Computed values

According to r2SCAN, Sr2RhPdGa4 (space group Amm2) has a nearest neighbours (Rh–Ga) of 2.55 Å, a nearest neighbours (Pd–Ga) of 2.59 Å, a nearest neighbours (Sr–Rh) of 3.01 Å and a nearest neighbours (Sr–Pd) of 3.04 Å.
At the r2SCAN level, Sc4Rh2PdCu (space group R-3m) shows a nearest neighbours (Sc–Cu) of 2.79 Å, a nearest neighbours (Sc–Rh) of 2.79 Å and a nearest neighbours (Sc–Pd) of 2.81 Å.
At the r2SCAN+rVV10 level, RbTl3U2Se6 (space group C2/m) shows a nearest neighbours (U–Se) of 2.65 Å, a nearest neighbours (Tl–Se) of 3.08 Å and a nearest neighbours (Rb–Se) of 3.28 Å.
According to r2SCAN+rVV10, C10H4Br2O3 (space group P2_1/c) has a nearest neighbours (C–H) of 1.08 Å, a nearest neighbours (C–O) of 1.22 Å, a nearest neighbours (C–C) of 1.36 Å and a nearest neighbours (C–Br) of 1.88 Å.
According to r2SCAN, NbV8Mo3 (space group P3m1) has a nearest neighbours (V–V) of 2.45 Å, a nearest neighbours (V–Mo) of 2.85 Å and a nearest neighbours (Nb–V) of 2.90 Å.
According to r2SCAN, LiNp2MoO8 (space group Cmmm) has a nearest neighbours (Mo–O) of 1.89 Å, a nearest neighbours (Li–O) of 2.06 Å and a nearest neighbours (Np–O) of 2.13 Å.
According to r2SCAN, BaPtZn3 (space group Cmcm) has a nearest neighbours (Zn–Zn) of 2.55 Å, a nearest neighbours (Pt–Zn) of 2.57 Å and a nearest neighbours (Ba–Pt) of 3.41 Å.
According to r2SCAN, Sr3IrGa (space group Pmmn) has a nearest neighbours (Ir–Ga) of 2.42 Å and a nearest neighbours (Sr–Ir) of 3.13 Å.
At the r2SCAN level, Sc2Pt3In2 (space group C2/m) shows a nearest neighbours (Sc–Pt) of 2.70 Å and a nearest neighbours (Pt–In) of 2.80 Å.
According to r2SCAN, La2Fe2Al (space group Cmmm) has a nearest neighbours (Fe–Fe) of 2.39 Å, a nearest neighbours (Fe–Al) of 2.72 Å and a nearest neighbours (La–Fe) of 3.05 Å.
According to r2SCAN+rVV10, C16H12CoO6 (space group P21/c) has a nearest neighbours (H–C) of 1.08 Å, a nearest neighbours (C–O) of 1.26 Å, a nearest neighbours (C–C) of 1.39 Å and a nearest neighbours (Co–O) of 2.01 Å.
According to r2SCAN, V2Rh9Zn (space group P4/mmm) has a nearest neighbours (V–Rh) of 2.58 Å, a nearest neighbours (Rh–Rh) of 2.65 Å and a nearest neighbours (Rh–Zn) of 2.67 Å.
At the r2SCAN level, Pd12Cu6Ga (space group R-3) shows a nearest neighbours (Pd–Cu) of 2.65 Å, a nearest neighbours (Pd–Pd) of 2.67 Å and a nearest neighbours (Pd–Ga) of 2.71 Å.
According to r2SCAN, VCo4Ga3 (space group I4/mmm) has a nearest neighbours (Co–Ga) of 2.46 Å and a nearest neighbours (V–Co) of 2.46 Å.
According to r2SCAN, LaPt3Ge (space group P4mm) has a nearest neighbours (Pt–Ge) of 2.39 Å and a nearest neighbours (La–Pt) of 3.03 Å.
According to r2SCAN, Hf3Mn3Ge2Si (space group P-62m) has a nearest neighbours (Mn–Si) of 2.47 Å, a nearest neighbours (Mn–Ge) of 2.60 Å and a nearest neighbours (Hf–Si) of 2.74 Å.
According to r2SCAN, LiB5O7(OH)2 (space group P21/c) has a nearest neighbours (H–O) of 0.98 Å, a nearest neighbours (B–O) of 1.35 Å and a nearest neighbours (Li–O) of 1.91 Å.
At the r2SCAN level, Ba2OF2 (space group Ibam) shows a nearest neighbours (Ba–O) of 2.50 Å and a nearest neighbours (Ba–F) of 2.63 Å.
At the r2SCAN+U level, La3Ga2CrO9 (space group P-3m1) shows a nearest neighbours (Cr–O) of 1.94 Å, a nearest neighbours (Ga–O) of 1.94 Å and a nearest neighbours (La–O) of 2.73 Å.
At the r2SCAN level, CaMgSn5 (space group Cmmm) shows a nearest neighbours (Sn–Sn) of 2.99 Å, a nearest neighbours (Ca–Sn) of 3.15 Å and a nearest neighbours (Mg–Sn) of 3.21 Å.
At the r2SCAN level, Sc3Co2ZnIn3 (space group P-6) shows a nearest neighbours (Co–In) of 2.64 Å, a nearest neighbours (Sc–Co) of 2.70 Å and a nearest neighbours (Zn–In) of 2.72 Å.
At the r2SCAN+rVV10 level, AgTa2S4 (space group P3m1) shows a nearest neighbours (Ag–S) of 2.40 Å and a nearest neighbours (Ta–S) of 2.45 Å.
According to r2SCAN+rVV10, C11H16N6O6 (space group P-1) has a nearest neighbours (H–O) of 0.97 Å, a nearest neighbours (H–N) of 1.01 Å, a nearest neighbours (C–H) of 1.08 Å, a nearest neighbours (C–O) of 1.23 Å, a nearest neighbours (C–N) of 1.32 Å and a nearest neighbours (C–C) of 1.39 Å.
According to r2SCAN, Ag(IO3)2 (space group P21) has a nearest neighbours (I–O) of 1.80 Å and a nearest neighbours (Ag–O) of 2.15 Å.